Computed values

At the r²SCAN+rVV10 level, the (1 0 0) surface plane of VCuK2Se4 (Fddd) (slab thickness = 5.5 Å) (remark: doubtful: it includes the strain energy of another functional's geometry) shows a surface energy σ of 0.82 J m⁻².